When InGaAl2N4 in R-3m (-1% biaxial strain in the (0001) plane) is calculated with RS-DDH, the computed bandgap energy is 3.63 eV.
We ran HSEsol on CoInSn4 in P4/mmm and found that its electronic density of states near the Fermi level (within about 0.2 eV) is 0.587 states/eV per atom.
When InVSe2 in P-6m2 (+0.75% shear strain between [0001] and [1-100]) is calculated with PBEsol+DMFT, the max. long-lived d moment (PM state) is 0.383 Bohr magnetons, the max. instantaneous d moment is 1.910 Bohr magnetons and the quasiparticle mass enhancement is 1.345.
We ran PBEsol on Sc2SiSe in R-3m and found that its formation energy is -1.22 eV per atom.
We ran PBEsol on Ga2AlBSb4 in R3m and found that its softest optical mode frequency at q = 0 (negative if unstable) is 38.51 cm-1.
We ran HSE06+BSE on Li2CaOTe in P4/mmm and found that its refractive index at λ = 589 nm from the Bethe–Salpeter equation is 2.688.
We ran PBEsol on delafossite YCuO2 in R-3m (+2.4% biaxial strain in the (0001) plane) and found that its softest optical mode frequency at q = 0 (negative if unstable) is 122.0 cm-1 and its phonon thermal conductivity perpendicular to the c-axis at 300 K is 13.98 W m-1 K-1.
When InSiTe2S in C2 (at 0.5 GPa) is calculated with PET-OMat-S+D3(BJ) (machine-learned potential), the atomic volume is 27.1 Å3/atom.
When PtBiTe in Pmn21 (+1.6% uniaxial strain along [001]) is calculated with PBEsol, the softest optical mode frequency at q = 0 (negative if unstable) is 51.61 cm-1.
When PbGe3 in I-42d is calculated with HSE06, the electronic density of states near the Fermi level (within about 0.2 eV) is 0.023 states/eV per atom, the Voigt–Reuss–Hill shear modulus is 37.87 GPa, the VRH-averaged elastic modulus E is 92.30 GPa, the c11 is 91.57 GPa, the c12 is 35.41 GPa and the c13 is 37.02 GPa.
When Rb2MgCdAs2 in P-4m2 is calculated with HSEsol, the computed direct gap Eg,dir is 1.110 eV.
We ran SCAN+rVV10 on Cr2FeAl in Pmmm (remark: doubtful) and found that its net magnetic moment μ is 0.19 μ_B/atom.